Computed values

According to ωB97M-V/SMD//B3LYP-D4 with no outer waters, the aqueous conversion of [Pb(C2H7NO)2(H2O)]²⁺ (roughly square pyramidal, singlet, ligand bound by 2 alcohol OH and 2 amine N, protonated at coordinated alcohol O ×2) to [Pb(C2H7NO)2]²⁺ (seesaw, singlet, ligand bound by 2 alcohol OH and 2 amine N, protonated at coordinated alcohol O ×2) (balanced by liquid water; ligand, in any protonation state: ethanolamine) (remark: not checked against measurements) has a standard Gibbs free energy change at 25 °C of -4.2 kJ/mol. At the ωB97M-V/SMD//B3LYP-D4 with 12 explicit outer waters and a learned potential's vibrations level, the aqueous conversion of [Cd(C2H3O2)2(H2O)3] (pentagonal bipyramidal, singlet, ligand bound by 4 carboxyl O) to [Cd(C2H3O2)2(H2O)4] (octahedral, singlet, ligand bound by 2 carboxyl O) (balanced by liquid water; ligand, in any protonation state: acetate) (remark: not checked against measurements; unsure by about 10 kJ/mol) shows a standard Gibbs free energy change at 25 °C of 1.0 kJ/mol. According to PBE0-D3(BJ)/SMD//B3LYP-D4 with no outer waters, the aqueous conversion of [VO(C3H3O4)(C3H4O4)(OH)]⁺ (distorted octahedral, singlet, ligand bound by 4 carboxyl O, protonated at carboxyl O ×3) to [VO(C3H3O4)(C3H4O4)(OH)(H2O)2]⁺ (octahedral, singlet, ligand bound by 2 carboxyl O, protonated at carboxyl O ×3) (balanced by liquid water; ligand, in any protonation state: malonate) (remark: not checked against measurements) has a standard Gibbs free energy change at 25 °C of 9.2 kJ/mol. According to LC-ωPBE-D3(BJ)/SMD//B3LYP-D4 with no outer waters, the aqueous conversion of [Ru(NO3)(OH)3(H2O)2] (octahedral, triplet, ligand bound by 1 O) to [Ru(NO3)(OH)3(H2O)2] (octahedral, singlet, ligand bound by 1 O) (ligand, in any protonation state: nitrate) (remark: not checked against measurements) has a standard Gibbs free energy change at 25 °C of 23.5 kJ/mol.